Computed values

r2SCAN+rVV10 gives KHoTe<sub>2</sub> (space group R-3m, #166) an average volume per atom of 35 Å^3/atom. r2SCAN+rVV10 predicts that Sc<sub>5</sub>Al<sub>2</sub>Ge<sub>2</sub> (space group Pnma, #62) (spin-paired calculation) has a theoretical density of 3.83 g cm⁻³, an atomization energy per atom of 4.72 eV per atom and a DOS(E<sub>F</sub>) of 0.707 per eV per atom. r²SCAN predicts that the (10-10) surface of Ti3AlC2 (space group P63/mmc) has a surface energy per unit area of 2.1 J m-2. r²SCAN gives a N interstitial (N<sub>i</sub>) in LaNi<sub>4</sub>Si (space group Cmmm, #65) a N–host binding energy for a single guest atom of -0.51 eV, a ΔV<sub>rel</sub>(N_i) of 10.7 Å^3 and a change in total magnetic moment of the cell on adding one N atom of 0.00 μB. r2SCAN+rVV10 predicts that MgHgSeS (space group R3m, #160) has a theoretical density of 5.44 g cm⁻³, an E<sub>hull</sub> (compound itself excluded from the hull) of 99 meV per atom and an atomization energy per atom of 2.96 eV per atom. r²SCAN gives Ca<sub>3</sub>Cu<sub>3</sub>Ga<sub>8</sub>(001) surface (space group Immm, #71) a surface energy per unit area of 1.0 J m-2. HSE gives W2NCl9 (space group P21/c) a calculated smallest direct band-gap energy E<sub>g</sub>,dir of 2.49 eV. HSE predicts that Cd<sub>2</sub>Ge<sub>2</sub>Sb<sub>3</sub>P (space group C2, #5) has a calculated smallest direct band-gap energy E<sub>g</sub>,dir of 0.44 eV and a calculated band-gap energy (incl. SOC) of 0.32 eV. r2SCAN+rVV10 gives Sc<sub>2</sub>GeTe<sub>4</sub> (space group Fd-3m, #227) a net magnetic moment μ of 0.0 μB per atom. r²SCAN predicts that the (112) surface plane of orthorhombic TbFe2GeN (space group Cmcm) has a surface energy per unit area of 1.4 J m-2. r²SCAN gives bismuth platinate (space group Fd-3m, #227) an elastic shear modulus of 83 GPa and a Young modulus of 218 GPa. r2SCAN+rVV10 predicts that the (001) surface of K3Ge(OH)S3·H2O (space group P-1) has a surface energy per unit area of 0.3 J m-2. DD-RSH-CAM with spin-orbit coupling predicts that BaTa<sub>6</sub>O<sub>16</sub> (space group Amm2, #38) has a calculated bandgap of 4.8 eV. spin-polarised G0W0@HSE06 (with r2SCAN+U's spin-orbit coupling added) gives LiNbO3-type manganese titanate (start: HSE06) a HSE06+G0W0 band gap with spin-orbit coupling of 3.92 eV, a conduction band edge spin splitting (HSE06+G0W0 with SOC) of 0.00 eV and an E(lowest empty d) − E<sub>CBM</sub> (G₀W₀/HSE06 + SOC) of 0.00 eV. r²SCAN gives magnesium orthovanadate (space group Cmce, #64) an ε<sub>STH</sub> − ε<sub>VBM</sub> of 1.70 eV and a self-trapping energy E<sub>ST</sub> of a hole of 0.60 eV. r²SCAN predicts that the (001) surface of Hf4NbN4 (space group I4/m) (remark: on (001), nearest to Hf) has a kinetic barrier to dissociation of surface-bound NH<sub>3</sub> with the r2SCAN meta-GGA of 0.89 eV and a r2SCAN transition-state energy for NH<sub>3</sub> dissociation of -0.1 eV. GGA-PBEsol gives TiPd2 (space group I4/mmm) a mean energy for a set of vacant lattice sites of 1.70 eV. r²SCAN predicts that PrMn2GeSi (space group I4mm) has an average volume per atom of 19 Å^3/atom. r²SCAN predicts that α-Ta5Si3 (space group I4/mcm) has an elongation of the equilibrium morphology of 1.01, a flatness of the minimum-surface-energy crystal shape of 1, an area fraction of the dominant facet family in the Wulff shape of 44.9 %, a weighted surface energy γ̄ (Wulff shape) of 2.54 J m-2, an energy of formation of a 5 nm nanocrystal of -0.355 eV per atom and an ECS sphericity of 0.96. r²SCAN gives Mg<sub>2</sub>Pd<sub>5</sub>Te(201) surface (space group Pbam, #55) a surface energy per unit area of 0.9 J m-2. HSE gives CaMnSi2O6 (space group C2/c) a calculated bandgap of 4.7 eV. PBEsol with ACBN0's U's predicts that YCuTe<sub>2</sub> (space group P3m1, #156) has a mean Hubbard parameter U for the p states of the most electronegative anion (ACBN0) of 2.4 eV. r²SCAN predicts that the (2 1 1) face of L21 CeCu2In has an E<sub>vac</sub> − E<sub>F</sub> of 3.3 eV. HSE predicts that Ba5Sc6O14 (space group Cmc21) has a calculated bandgap of 5.1 eV. r²SCAN gives Ta5Pd2 (space group I4/mmm) a ΔE<sub>f</sub> of -0.1 eV per atom. the study of doping limits (r2SCAN+rVV10, against HSE06's band edges) gives Cu<sub>2</sub>HgSnTeSe<sub>3</sub> (space group Cm, #8) an n-type doping limit (E<sub>CBM</sub> − E<sub>F</sub>) of -0.241 eV and a Fermi-level limit for hole doping, measured upward from the top of the valence band of -0.10 eV. r2SCAN+rVV10 gives a neutral vacancy on the Te sublattice (VTe) in AgCuInGaTe<sub>4</sub> (space group I-4, #82) (tellurium-rich environment) a formation enthalpy of 2.3 eV. r2SCAN+rVV10 gives Y<sub>3</sub>TaO<sub>4</sub>Br<sub>6</sub> (space group P6<sub>3</sub>/m, #176) (spin-paired calculation) a ΔE<sub>f</sub> of -2.7 eV per atom. vdW-DF-cx predicts that Sr<sub>2</sub>Bi<sub>2</sub>Se<sub>5</sub> (space group P-3m1, #164) has a net magnetic moment μ of 0.0 μB per atom. r²SCAN predicts that ordered HgTe<sub>0.75</sub>S<sub>0.25</sub> (space group I-42m, #121) has an average volume per atom of 33 Å^3/atom. HSE predicts that Au<sub>4</sub>Sb<sub>2</sub>O<sub>5</sub> (space group Pnna, #52) has a net magnetic moment μ of 0.0 μB per atom. r²SCAN predicts that Ni<sub>3</sub>Sn (space group Pmmn, #59) has a bulk elastic modulus of 187 GPa.